Calculated properties

tetragonal Nb4N3 (#139), molybdenum interstitial defect by r2SCAN meta-GGA -> q_Bader(Mo) -0.05 e, μ(Mo) 0 Bohr magnetons, relaxation volume ΔV_rel 18.5 Å^3, shortest molybdenum-nitrogen distance 2.28 Å, shortest molybdenum-niobium distance 2.34 Å
bare W(110) surface, Mo atom (bonded to 8 C, and to 4 W of the surface) of intact adsorbed Mo(C6H6)2, surface coverage 0.88 nm⁻² by r²SCAN on r²SCAN+rVV10 geometries (remark: partly dissociated, with a bond stretched by over 18%) -> ground-state q_Bader(Mo) 0.72 e, Bader charge of Mo with the core hole (hole charge included) 0.30 e, adsorbate's uptake of Bader electrons in response to core ionisation (overstates the charge transfer) 1.16
O(2×1)/Mo(110) with threefold-hollow adsorption at θ_O = 0.5, surface Mo atom (bonded to H, O and 10 Mo; 1.1 Å below the adsorbate-free surface's top heavy atom) beside intact adsorbed SiH3(NMe2), surface coverage 0.89 nm⁻² by r²SCAN on r²SCAN+rVV10 geometries (remark: at best metastable, as a reacted form is lower) -> ground-state q_Bader(Mo) 0.44 e, Bader charge of Mo with the core hole (hole charge included) -0.01 e
bare Ta(110) surface, Mo atom (bonded to 5 Cl, and to 4 Ta of the surface) of intact adsorbed MoCl5, surface coverage 0.81 nm⁻² by r²SCAN on r²SCAN+rVV10 geometries (remark: at best metastable, as a reacted form is lower) -> ground-state q_Bader(Mo) 0.68 e, Bader charge of Mo with the core hole (hole charge included) 0.34 e, adsorbate's uptake of Bader electrons in response to core ionisation (overstates the charge transfer) 1.21
an extra Mo atom in amorphous La2Si2O7, charge 0, mean over cells' lowest sites by r2SCAN meta-GGA (remark: a learned potential made the glass) -> QTAIM charge of Mo 0.72 e, net spin magnetization 4 Bohr magnetons
an extra Mo atom in amorphous Ge2As3Se5, charge 0, mean over cells' lowest sites by r2SCAN meta-GGA (remark: a learned potential made the glass; the guest binds to a flaw of the glass in some cells) -> QTAIM charge of Mo 1.11 e, net spin magnetization 1 Bohr magnetons
AlN(10-10), with one F on each top Al and one H on each top N, Mo atom (bonded to 2 O and 2 Cl, and to 2 F of the surface) of intact adsorbed MoO2Cl2, surface coverage 1.08 nm⁻² by r²SCAN on r²SCAN+rVV10 geometries -> ground-state q_Bader(Mo) 2.51 e, Bader charge of Mo with the core hole (hole charge included) 2.26 e, adsorbate's uptake of Bader electrons in response to core ionisation (overstates the charge transfer) 0.13
an extra Mo atom in amorphous Y2O3, charge +1, mean over cells' lowest sites by r2SCAN meta-GGA (remark: a learned potential made the glass) -> QTAIM charge of Mo 0.79 e, net spin magnetization 3 Bohr magnetons